Cs$_3$O$_5$Re (space group #63) was studied in DFT (r2SCAN), where its effective mass of electrons equals 2.30 m₀.
Within HSE06 with spin–orbit coupling, Cu3AsO4 (space group I-42m) is found to have an effective mass of electrons of 0.31 m₀.
Ba$_{12}$FeS$_{20}$Si$_3$ (space group #6) was studied in r²SCAN+rVV10, where its effective mass of electrons equals 3.50 m₀.
C$_{11}$H$_{13}$NO$_3$ (space group #2) was studied in r²SCAN+rVV10, where its effective mass of electrons equals 3.50 m₀.
Cs$_2$NaO$_4$P (space group #11) was studied in DFT (r2SCAN), where its effective mass of electrons equals 0.42 m₀.
C$_6$H$_{18}$Cl$_4$P$_2$Si (space group #14) was studied in r²SCAN+rVV10, where its effective mass of electrons equals 3.00 m₀.
Within r²SCAN+U+rVV10, Br$_9$K$_3$Mo$_2$ (space group #176) is found to have an effective mass of electrons of 2.70 m₀.
Within r²SCAN+rVV10, Ba$_4$Br$_{10}$Pb (space group #71) is found to have an effective mass of electrons of 1.30 m₀.
Within DFT (r2SCAN), Cr$_5$LiS$_8$ (space group #8) is found to have an effective mass of electrons of 3.70 m₀.
C7H5BrClNO2 (space group P1) was studied in r²SCAN+rVV10, where its effective mass of electrons equals 5.30 m₀.
Within DFT (r2SCAN), O$_5$PaTiTl (space group #15) is found to have an effective mass of electrons of 30.00 m₀.
Within r²SCAN+U, sarcopside-type cobalt phosphate (space group #14) is found to have an effective mass of electrons of 16.00 m₀.